Calculated properties

Cu2Hg2Ga2TeS5 (P1), on the lattice of Cu2Hg2In2TeS5 by DFT-HSE06 -> calculated minimum direct band gap 0.364 eV
Ba2SiS4 (Ama2), on the lattice of Sr2SiS4 by GLLB-SC -> calculated minimum direct band gap 5.501 eV
monoclinic In$_2$GaP$_2$As (Cm, #8) by DFT-r2SCAN (remark: without LO-TO splitting) -> highest-frequency Γ mode without LO–TO splitting 352 cm⁻¹
monoclinic BaIn$_2$O$_4$ (P2$_1$/m, #11) by DFT-HSE06 -> formation energy per atom -1.96 eV atom⁻¹
Au3Zn (Pm-3m) by DFT-r2SCAN (remark: without LO-TO splitting) -> highest-frequency Γ mode without LO–TO splitting 144 cm⁻¹
chalcopyrite AgAlS$_2$ by DFT-PBEsol -> min. optical phonon freq. at Γ (imag. as negative) 34.86 cm⁻¹, lattice thermal conductivity at 300 K, averaged over x, y and z 1.210 W/(m K), in-plane (⊥ c) lattice thermal conductivity at 300 K 1.240 W/(m K), lattice thermal conductivity κ$_L$ along c at 300 K 1.151 W/(m K), lattice thermal conductivity (κ$_{xx}$ + κ$_{yy}$ + κ$_{zz}$)/3 at 300 K with one isotope per element 1.215 W/(m K)
GaAl4N5 (I-4), at 10 GPa by HSE06+BSE -> index of refraction n at a wavelength of 589 nm accounting for electron-hole attraction 2.202
MnOsSi4 (P4/mmm) by PBEsol+DMFT -> largest long-lived d-shell local moment in the paramagnetic state 0.303 μB, largest instantaneous d-shell moment m$_{inst}$ 1.790 μB, quasiparticle mass enhancement 1.255